Task: estimate the PET-OMAD-S (machine-learned potential) result for Tl4HClBr2 [P2/m].
Answer: Voigt–Reuss–Hill shear modulus 5.36 GPa, E_VRH 14.68 GPa, Voigt-Reuss-Hill Poisson ratio ν_VRH 0.370, polycrystalline longitudinal sound velocity 1.918 km/s, polycrystalline shear wave velocity 0.872 km/s and θ_D from the mean sound velocity 94.35 K

Q: What does PET-OMat-S (machine-learned potential) give for CrAg3 [Pm-3m]?
A: The Voigt–Reuss–Hill shear modulus is 29.38 GPa, the E_VRH is 78.51 GPa, the elastic stiffness coefficient c11 is 104.6 GPa, the elastic stiffness coefficient c12 is 67.64 GPa, the elastic stiffness coefficient c44 is 40.11 GPa and the Voigt-Reuss-Hill Poisson ratio ν_VRH is 0.336.

Task: estimate the r²SCAN result for Cs2YScS4 [P-3m1].
Answer: Voigt–Reuss–Hill shear modulus 28.40 GPa, E_VRH 71.04 GPa, elastic stiffness coefficient c11 85.03 GPa, elastic stiffness coefficient c12 29.18 GPa and elastic stiffness coefficient c13 25.38 GPa

Q: What does PET-OMAD-S (machine-learned potential) give for lithium tetraselenophosphate [Pmn2_1]?
A: The Voigt–Reuss–Hill shear modulus is 10.04 GPa, the E_VRH is 26.76 GPa, the Voigt-Reuss-Hill Poisson ratio ν_VRH is 0.332, the polycrystalline longitudinal sound velocity is 3.436 km/s, the polycrystalline shear wave velocity is 1.723 km/s and the θ_D from the mean sound velocity is 203.6 K.

Task: estimate the MACE-MPA-0 (machine-learned potential) result for Pd4Ag3Al [I4/mmm].
Answer: Voigt–Reuss–Hill shear modulus 38.24 GPa, E_VRH 103.9 GPa, elastic stiffness coefficient c11 163.5 GPa, elastic stiffness coefficient c12 81.71 GPa, elastic stiffness coefficient c13 117.1 GPa and elastic stiffness coefficient c33 148.2 GPa

Task: estimate the SevenNet-l3i5 (machine-learned potential) result for Rh3Co4Ni [Pm].
Answer: Voigt–Reuss–Hill shear modulus 78.37 GPa, E_VRH 211.5 GPa, Voigt-Reuss-Hill Poisson ratio ν_VRH 0.349, polycrystalline longitudinal sound velocity 5.750 km/s, polycrystalline shear wave velocity 2.767 km/s and θ_D from the mean sound velocity 402.0 K

Q: What does PET-OMat-S (machine-learned potential) give for Mn2Fe3AlS8 [R-3m]?
A: The Voigt–Reuss–Hill shear modulus is 31.58 GPa, the E_VRH is 83.43 GPa, the elastic stiffness coefficient c11 is 117.0 GPa, the elastic stiffness coefficient c12 is 59.83 GPa, the elastic stiffness coefficient c13 is 52.48 GPa and the elastic stiffness coefficient c33 is 136.0 GPa.

Q: What does MACE-MPA-0 (machine-learned potential) give for NiIr7 [I4/mmm]?
A: The Voigt–Reuss–Hill shear modulus is 189.8 GPa, the E_VRH is 489.7 GPa, the elastic stiffness coefficient c11 is 601.3 GPa, the elastic stiffness coefficient c12 is 292.8 GPa, the elastic stiffness coefficient c13 is 280.7 GPa and the elastic stiffness coefficient c33 is 588.3 GPa.

Q: What does PET-MAD-S 1.6 (machine-learned potential) give for Ag3ClI2 [Imm2]?
A: The Voigt–Reuss–Hill shear modulus is 1.90 GPa, the E_VRH is 5.55 GPa, the Voigt-Reuss-Hill Poisson ratio ν_VRH is 0.459, the polycrystalline longitudinal sound velocity is 2.187 km/s, the polycrystalline shear wave velocity is 0.603 km/s and the θ_D from the mean sound velocity is 64.23 K.

Q: What does PBEsol give for KRhSe2 [R-3m]?
A: The Voigt–Reuss–Hill shear modulus is 30.60 GPa, the E_VRH is 78.06 GPa, the elastic stiffness coefficient c11 is 128.5 GPa, the elastic stiffness coefficient c12 is 39.76 GPa and the elastic stiffness coefficient c13 is 36.00 GPa.

Q: What does PET-OMat-S (machine-learned potential) give for Mg3ZnSTe3 [R3m]?
A: The Voigt–Reuss–Hill shear modulus is 15.36 GPa, the E_VRH is 40.73 GPa, the elastic stiffness coefficient c11 is 63.45 GPa, the elastic stiffness coefficient c12 is 28.83 GPa, the elastic stiffness coefficient c13 is 23.14 GPa and the elastic stiffness coefficient c33 is 73.60 GPa.

Q: What does PET-OMat-S (machine-learned potential) give for EuPd5 [P6/mmm]?
A: The Voigt–Reuss–Hill shear modulus is 47.08 GPa, the E_VRH is 124.4 GPa, the elastic stiffness coefficient c11 is 166.7 GPa, the elastic stiffness coefficient c12 is 83.73 GPa, the elastic stiffness coefficient c13 is 82.28 GPa and the elastic stiffness coefficient c33 is 217.6 GPa.

Q: What does MACE-MPA-0 (machine-learned potential) give for SrCoCuZn [R3m]?
A: The Voigt–Reuss–Hill shear modulus is 28.77 GPa, the E_VRH is 72.44 GPa, the elastic stiffness coefficient c11 is 132.7 GPa, the elastic stiffness coefficient c12 is 48.05 GPa, the elastic stiffness coefficient c13 is 10.90 GPa and the elastic stiffness coefficient c33 is 76.17 GPa.

Task: estimate the PET-OMat-S (machine-learned potential) result for Mo4Ag [I4/m].
Answer: Voigt–Reuss–Hill shear modulus 65.09 GPa, E_VRH 176.2 GPa, elastic stiffness coefficient c11 275.8 GPa, elastic stiffness coefficient c12 141.4 GPa, elastic stiffness coefficient c13 162.8 GPa and elastic stiffness coefficient c33 326.6 GPa

Task: estimate the MACE-MPA-0 (machine-learned potential) result for Au4AgCuAl2 [R-3m].
Answer: Voigt–Reuss–Hill shear modulus 12.49 GPa, E_VRH 36.21 GPa, elastic stiffness coefficient c11 165.9 GPa, elastic stiffness coefficient c12 109.0 GPa, elastic stiffness coefficient c13 97.05 GPa and elastic stiffness coefficient c33 147.8 GPa

Task: estimate the AM05 result for K5PtAuO2 [P4/mmm].
Answer: Voigt–Reuss–Hill shear modulus 13.55 GPa, E_VRH 35.21 GPa, elastic stiffness coefficient c11 57.34 GPa, elastic stiffness coefficient c12 8.61 GPa, elastic stiffness coefficient c13 12.73 GPa and elastic stiffness coefficient c33 86.73 GPa

Task: estimate the PBEsol result for CsNa2AsSe4 [I-42m].
Answer: Voigt–Reuss–Hill shear modulus 6.58 GPa, E_VRH 17.72 GPa, elastic stiffness coefficient c11 39.21 GPa, elastic stiffness coefficient c12 18.34 GPa and elastic stiffness coefficient c13 11.17 GPa

Q: What does SevenNet-l3i5 (machine-learned potential) give for ZnSc2O [R-3m] (remark: doubtful: it relaxed to a cell whose proportions differ from the given one's by over 8%)?
A: The Voigt–Reuss–Hill shear modulus is 65.05 GPa, the E_VRH is 170.5 GPa, the elastic stiffness coefficient c11 is 255.7 GPa, the elastic stiffness coefficient c12 is 114.3 GPa, the elastic stiffness coefficient c13 is 93.09 GPa and the elastic stiffness coefficient c33 is 241.3 GPa.

Task: estimate the CHGNet 0.3.0 (machine-learned potential) result for FeGaO4 [I41md].
Answer: Voigt–Reuss–Hill shear modulus 43.12 GPa, E_VRH 114.2 GPa, Voigt-Reuss-Hill Poisson ratio ν_VRH 0.325, polycrystalline longitudinal sound velocity 5.744 km/s, polycrystalline shear wave velocity 2.927 km/s and θ_D from the mean sound velocity 447.0 K

Task: estimate the PET-OMat-S (machine-learned potential) result for PtPd2NiGe4 [Pm].
Answer: Voigt–Reuss–Hill shear modulus 44.27 GPa, E_VRH 118.8 GPa, Voigt-Reuss-Hill Poisson ratio ν_VRH 0.342, polycrystalline longitudinal sound velocity 4.329 km/s, polycrystalline shear wave velocity 2.123 km/s and θ_D from the mean sound velocity 281.7 K

Task: estimate the MACE-MPA-0 (machine-learned potential) result for SrAuS2 [R-3m].
Answer: Voigt–Reuss–Hill shear modulus 6.28 GPa, E_VRH 16.87 GPa, elastic stiffness coefficient c11 19.80 GPa, elastic stiffness coefficient c12 5.37 GPa, elastic stiffness coefficient c13 20.57 GPa and elastic stiffness coefficient c33 85.43 GPa

Task: estimate the PET-OMat-S (machine-learned potential) result for Ni3PdAu4Bi8 [P-3m1].
Answer: Voigt–Reuss–Hill shear modulus 23.15 GPa, E_VRH 63.08 GPa, elastic stiffness coefficient c11 105.1 GPa, elastic stiffness coefficient c12 62.80 GPa, elastic stiffness coefficient c13 59.42 GPa and elastic stiffness coefficient c33 114.8 GPa

Q: What does PET-OMAD-S+D3(BJ) (machine-learned potential) give for Ga2SeS [P2_1/m]?
A: The Voigt–Reuss–Hill shear modulus is 23.11 GPa, the E_VRH is 58.13 GPa and the Voigt-Reuss-Hill Poisson ratio ν_VRH is 0.258.

Q: What does PET-OMat-S (machine-learned potential) give for Ni2CuAl4 [I4/mmm]?
A: The Voigt–Reuss–Hill shear modulus is 29.26 GPa, the E_VRH is 80.37 GPa, the elastic stiffness coefficient c11 is 136.4 GPa, the elastic stiffness coefficient c12 is 85.70 GPa, the elastic stiffness coefficient c13 is 90.99 GPa and the elastic stiffness coefficient c33 is 145.0 GPa.

Task: estimate the SevenNet-l3i5 (machine-learned potential) result for IrRhCoCu [P3m1].
Answer: Voigt–Reuss–Hill shear modulus 55.04 GPa, E_VRH 151.1 GPa, elastic stiffness coefficient c11 331.7 GPa, elastic stiffness coefficient c12 192.2 GPa, elastic stiffness coefficient c13 126.8 GPa and elastic stiffness coefficient c33 256.2 GPa

Task: estimate the PBEsol result for Rb2NaSbO4 [I-4] (on the lattice of K2NaSbO4).
Answer: Voigt–Reuss–Hill shear modulus 8.20 GPa, E_VRH 23.12 GPa, elastic stiffness coefficient c11 90.40 GPa, elastic stiffness coefficient c12 37.11 GPa and elastic stiffness coefficient c13 40.41 GPa

Task: estimate the PBEsol result for MgHg3Te4 [P-4m2].
Answer: Voigt–Reuss–Hill shear modulus 12.93 GPa, E_VRH 35.03 GPa, elastic stiffness coefficient c11 62.21 GPa, elastic stiffness coefficient c12 24.28 GPa, elastic stiffness coefficient c13 34.78 GPa and elastic stiffness coefficient c33 49.08 GPa

Task: estimate the PET-OMat-S (machine-learned potential) result for PdAu6Sn [I4/mmm] (with the lattice vectors of PdAu6Ga).
Answer: Voigt–Reuss–Hill shear modulus 18.40 GPa, E_VRH 53.16 GPa, elastic stiffness coefficient c11 175.6 GPa, elastic stiffness coefficient c12 165.9 GPa, elastic stiffness coefficient c13 149.0 GPa and elastic stiffness coefficient c33 171.5 GPa

Q: What does SevenNet-l3i5 (machine-learned potential) give for Zn2MgWO6 [P2_1/c]?
A: The Voigt–Reuss–Hill shear modulus is 65.01 GPa, the E_VRH is 168.9 GPa, the highest phonon frequency at q = 0 for the cell used in the calculation is 771.0 1/cm, the Voigt-Reuss-Hill Poisson ratio ν_VRH is 0.299, the polycrystalline longitudinal sound velocity is 5.838 km/s and the polycrystalline shear wave velocity is 3.127 km/s.

Task: estimate the rVV10 result for NaNCO [Cmcm] (with the lattice vectors of AgNCO).
Answer: Voigt–Reuss–Hill shear modulus 12.61 GPa, E_VRH 31.21 GPa and Voigt-Reuss-Hill Poisson ratio ν_VRH 0.238

Q: What does r²SCAN give for MnAl2GeO6 [R3] (with the lattice vectors of MnAl2SnO6)?
A: The Voigt–Reuss–Hill shear modulus is 90.34 GPa, the E_VRH is 229.6 GPa, the elastic stiffness coefficient c11 is 326.1 GPa, the elastic stiffness coefficient c12 is 128.1 GPa, the elastic stiffness coefficient c13 is 70.92 GPa and the elastic stiffness coefficient c33 is 314.6 GPa.

Task: estimate the PET-OMat-S (machine-learned potential) result for Cs2ZnCdAs2 [P-4m2].
Answer: Voigt–Reuss–Hill shear modulus 8.65 GPa, E_VRH 21.30 GPa, elastic stiffness coefficient c11 42.26 GPa, elastic stiffness coefficient c12 9.85 GPa, elastic stiffness coefficient c13 6.81 GPa and elastic stiffness coefficient c33 11.39 GPa